{"formula": "low-cristobalite SiO2(101) (single-silanol coverage: 4.9 nm⁻²)", "case": "band of the O-H stretch of OH bonded to Si (one mode per cell) at the reacting site before the step O-SiMe3* + AlMe3 → O-AlMe2* + SiMe4 (earlier: SiMe3(NMe2) binds at O-H and loses NMe2 as HNMe2), cell area 1.6 nm²", "xc": "r²SCAN+rVV10", "remark": "not checked against measurements", "out-of-plane IR intensity per cell [km/mol]": 31}
{"formula": "reaction Zr(N(CH3)2)* → Zr(CH3NCH2)* + H* on Al-terminated D023-ZrAl3(110)", "xc": "optB88-vdW//rev-vdW-DF2", "remark": "the same calculation in rev-vdW-DF2 missed its lab check; the barrier may be too low, as DFT didn't follow the whole path", "activation energy from the adsorbed reactant [eV]": 0.84}
{"formula": "otherwise clean InN(10-10) surface", "case": "reaction Ga(C2H5)3(g) + NH2* → NH(Ga(C2H5)2)* + C2H6(g) (exchange with a surface group; the two bonds swap partners) at a surface In atom, H on an adjacent N, 1.61 nm² surface cell", "xc": "RPBE//r²SCAN+rVV10", "remark": "not checked against measurements; other bonds change too; the surface rearranged as it relaxed", "net reaction energy including product desorption, from separated reactants to separated products [eV]": 0.61, "energy change from separated reactants to products still adsorbed on the surface [eV]": 0.78, "desorption energy of the gaseous product [eV]": -0.17}
{"formula": "bare Ge(100) p(2×2) surface with tilted dimers", "case": "N atom (in C4H13N2Si; bonded to 2 C and Si, and to Ge of the surface) of the adsorbed product of the step SiH(NMe2)3 → SiH(NMe2)2* + NMe2*, at a coverage of 0.78/nm²", "xc": "HSE06 ΔSCF on r²SCAN+rVV10 geometries", "remark": "not checked against measurements; the product may have lower forms", "N 1s binding energy shift with respect to N bound to 2 C and one Si in gaseous tris(dimethylamino)silane [eV]": 0.63}